Calculated properties

1. Ba2 Ca1 O4 Sr1 in P2/m, [100], [010] shear strain component = +3.6%: r²SCAN (remark: without LO-TO splitting) ω_max(Γ) 439 cm-1
2. D022 WNi₃: EAM (force field) frequency of the lowest Γ-point optical mode (negative values denote imaginary frequencies) 124.6 cm-1
3. AsNO in Cc, on the lattice of PNO: DFT-LDA computed energy gap 2.59 eV
4. F2 K1 Mg2 Na1 O10 Si4 in C2/m, -4.5% [100] uniaxial strain, lateral dimensions fixed: GGA-PBEsol (remark: without LO-TO splitting) ω_max(Γ) 1135 cm-1
5. Cd1 Hg2 Mg1 S4 in Pm: MACE-MPA-0 (machine-learned potential) G_VRH 14.85 GPa, Young's modulus (Voigt–Reuss–Hill average) 40.51 GPa, max. Γ phonon freq. (computed cell) 305.0 cm-1, ΔH_mix relative to MgHgS₂ (Pmc21) and CdHgS₂ (Pmc21) 2.592 meV/atom, polycrystalline Poisson's ratio ν (Hill average) 0.364, isotropic aggregate VP 3.608 km s⁻¹
6. Ag2 Pb1 Te4 Zn1 in I4̄2m: r²SCAN frequency of the lowest Γ-point optical mode (negative values denote imaginary frequencies) 32.23 cm-1
7. Ir2 V1 Zn1 in P4/mmm, (001) in-plane biaxial strain of +2%: r²SCAN mean atomic volume 13.9 Å³/atom
8. CaAgIn2 in Cmcm: r²SCAN formation energy per atom -0.44 eV/atom